With r²SCAN+rVV10, we obtain for KLi5Se3 (Imm2) a ΔHf of -1.26 eV per atom.
Calculations on HfScZr2 (P-6m2) with r²SCAN yield a ΔHf of 0.01 eV per atom.
With r²SCAN+rVV10, we obtain for SiNI (Pca21) a ΔHf of -0.86 eV per atom.
Calculations on B2Bi2O7Sr (P6_3) with r²SCAN yield a ΔHf of -2.23 eV per atom.
With r²SCAN, we obtain for NaTl-type lithium aluminide a magnetic moment per atom of 0.00 μB per atom.
With r²SCAN, we obtain for CeNi4Si (Cmmm) a ΔHf of -0.56 eV per atom.
With r²SCAN, we obtain for Au6In5Na2 (Pm-3) a cell volume per atom of 20.9 Å³/atom.
With r²SCAN+rVV10, we obtain for CdCsScTe3 (Cmcm) a cell volume per atom of 35.0 Å³/atom.
Calculations on K2LiPb6 (P-3m1) with r²SCAN yield a cell volume per atom of 32.6 Å³/atom.
With r²SCAN, we obtain for B2Li3O6Sc (P1) a magnetic moment per atom of 0.00 μB per atom.
With GGA-PBEsol, we obtain for GeSiW (P4/nmm) an e-ph-limited resistivity at 300 K, minimised over current direction of 9.74 μΩ-cm, a resistivity anisotropy ρ_max/ρ_min of 1.35, a phonon contribution to the electrical resistivity at 77 K (Ziman formula) of 1.46 μΩ-cm, a temperature coefficient of the phonon-limited resistivity at 300 K of 0.39 % per K, a Drude transport lifetime τtr at T = 300 K of 49.9 fs and a DFT-PBEsol intraband plasma frequency of 2.88 eV.
Calculations on Ba2O6PtTh (Fm-3m) with HSE yield a cell volume per atom of 15.4 Å³/atom.
With r²SCAN, we obtain for Sn3Sr (R-3m) a calculated density of 6.21 g/cm³, an E_compound − E_competing phases of 63 meV/atom, a cohesive energy per atom of 3.28 eV per atom and a DOS(EF) of 0.41 per eV per atom.
Calculations on silver iodide (P6_3mc) with at 0 K, r²SCAN+rVV10 yield a maximum rij^S of 0.62 pm/V, a maximum clamped electro-optic figure of merit n³r of 6.9 pm/V and a best-direction ratio of clamped n³r to the dielectric constant along the field of 1.19 pm/V.
With r²SCAN, we obtain for Cu2O16P2Th9 (R-3m) a ΔHf of -3.61 eV per atom.
Calculations on ClLaO4Pb3 (I4mm) with r²SCAN yield a high-frequency dielectric constant of 5.24.
With r²SCAN, we obtain for SrCu2As2 (I4/mmm) a minimum plasma frequency over polarization directions of 4.67 eV, a solar-weighted absorptance of a planar surface of 32 %, a plasmonic FOM (−Re ε/Im ε) at 800 nm of 3.06, a R at 800 nm of 69 %, a daylight transmittance at a film thickness of 10 nm of 60 % and a reflectance difference between polarizations at 800 nm of 66 points.
With r²SCAN, we obtain for B33 AlZr a cell volume per atom of 19.6 Å³/atom.
Calculations on Rh2Sb (Pnma) with r²SCAN yield a magnetic moment per atom of 0.00 μB per atom.
With r²SCAN+D4, we obtain for bismuth sulfide (R-3m) an area-normalized exfoliation energy of 14.6 meV/Å^2.
Calculations on HfMgSi (P4/nmm) with a learned potential, quasi-harmonic to first order, on a structure that the potential relaxed and DFT didn't yield a direction-averaged linear CTE at 300 K (MLIP) of 10.3 ppm/K, a mean αL (ML potential, 300–1000 K) of 11.1 ppm/K, a Grüneisen γ (300 K, ML potential) of 1.58, a (∂P/∂T)_V at 300 K from a machine-learned interatomic potential of 3.28 MPa/K, an axial thermal expansivity along a at T = 300 K using a machine-learned force field of 8.0 ppm/K and a coefficient of thermal expansion in the b direction at 300 K calculated with a machine learning interatomic potential of 8.0 ppm/K.
With r²SCAN, we obtain for AuFeSe2 (I-42d) a calculated density of 7.25 g/cm³ and a cohesive energy per atom of 3.47 eV per atom.
With r²SCAN+rVV10, we obtain for NdY2O3Br3 (P-3m1) a cell volume per atom of 21.5 Å³/atom.
Calculations on potassium tetratungstate (P6) with DFT-LDA (remark: without LO-TO splitting) yield a maximum zone-center phonon frequency (no LO-TO splitting) of 993 cm-1.